Simulation summary

Q: What does RPBE-D3//r2SCAN+rVV10 give for InMe3 adsorbed on amorphous SiO2 with 4.1 F per nm² (coverage 0.69 per nm², intact) (remark: not checked against measurements; one small patch, and a learned potential made the glass; the surface is metastable, as it has a lower form)?
A: The electronic adsorption energy ΔE_ads, exothermic negative is -0.48 eV.

Task: estimate the r2SCAN+rVV10 result for Zr(NMe2)4 adsorbed on amorphous Al2O3 with 7.2 F per nm² (coverage 0.45 per nm², intact) (remark: not checked against measurements; one small patch, and a learned potential made the glass; the surface is metastable, as it has a lower form; a bond of the surface opens).
Answer: electronic adsorption energy ΔE_ads, exothermic negative -3.14 eV